Calculated properties

- F2 on an initially clean, non-crystalline InGaZnO4 surface, coverage 0.86 per nm², intact: RPBE-D3//r2SCAN+rVV10 (remark: not checked against measurements; one small patch, and a learned potential made the glass; at best metastable, as a reacted form is lower in r2SCAN+rVV10) adsorption energy, negative when adsorption is favourable -0.05 eV
- SiHCl3 on α-cristobalite SiO2(101) with 4.9 single silanols per nm², coverage 0.61 per nm², intact: rev-vdW-DF2//r2SCAN+rVV10 (remark: the same calculation in r2SCAN+rVV10 missed its lab check) adsorption energy, negative when adsorption is favourable -0.38 eV
- Si2Cl6 adsorbed on bare Cu(111), coverage 1.14 per nm², intact: rev-vdW-DF2 (remark: the same calculation in r2SCAN+rVV10 missed its lab check; at best metastable, as a reacted form is lower in r2SCAN+rVV10) adsorption energy, negative when adsorption is favourable -0.50 eV
- CH3CH2CH3/IrAl(110) with mixed Al/Ir termination: RPBE//rev-vdW-DF2 (remark: the same calculation in rev-vdW-DF2 missed its lab check) surface binding energy of the adsorbate, E_b (negative if bound) 0.21 eV, formation energy with CH4(g) and H2(g) as reference states 1.81 eV
- BuNH2 adsorbed on bare monoclinic WO3(001), coverage 0.92 per nm², intact: r2SCAN+rVV10 adsorption energy, negative when adsorption is favourable -1.88 eV
- HfBr4-adsorbed hydroxylated anatase TiO2 (001) surface, 4.7 terminal OH groups/nm², coverage 0.78 per nm², intact: rev-vdW-DF2//r2SCAN+rVV10 (remark: not checked against measurements; distant slab atoms move, so it may depend on the cell's size; the real surface's reconstruction is left out) adsorption energy, negative when adsorption is favourable -1.08 eV
- SiMe3(NMe2) adsorbed on Ge(100)-(2×1), with one OH and one H on each dimer, and every OH on the same side of the row, coverage 0.78 per nm², intact: ωB97M-V//r2SCAN+rVV10 (remark: not checked against measurements) adsorption energy, negative when adsorption is favourable -0.79 eV
- SiH3(NMe2) adsorbed on bare W(110), coverage 0.88 per nm², intact: RPA@PBEsol//r2SCAN+rVV10 (remark: not checked against measurements; the RPA's k-mesh may be too coarse) adsorption energy, negative when adsorption is favourable -3.18 eV
- CO2 adsorbed on AlN(0001), with NH2 on three in four of the top Al atoms and NH3 on the rest, coverage 1.00 per nm², intact: RPBE-D3//r2SCAN+rVV10 (remark: not checked against measurements; the slab has an unscreened polarization field; at best metastable, as a reacted form is lower in r2SCAN+rVV10) adsorption energy, negative when adsorption is favourable -0.22 eV
- H2 adsorbed on Ru(0001) precovered with 2.0 tmm per nm², 1.02 nm² cell, tmm: trimethylenemethane: r2SCAN+rVV10//rev-vdW-DF2 (remark: the same calculation in rev-vdW-DF2 missed its lab check on clean surfaces) surface binding energy of the adsorbate, E_b (negative if bound) -0.57 eV
- HCOOH on Si(100)-(2×1) bearing an OH–H pair on every dimer in the same-side (non-alternating) arrangement along the row, coverage 0.85 per nm², intact: ωB97M-V//r2SCAN+rVV10 (remark: not checked against measurements; at best metastable, as a reacted form is lower in r2SCAN+rVV10) adsorption energy, negative when adsorption is favourable -0.70 eV
- AlEt3 adsorbed on fluorinated α-Al2O3(0001), with 15.3 bridging F per nm², coverage 0.73 per nm², intact: ωB97M-V//r2SCAN+rVV10 (remark: not checked against measurements; counts from the monomer, though the vapour can be largely dimers) adsorption energy, negative when adsorption is favourable -0.63 eV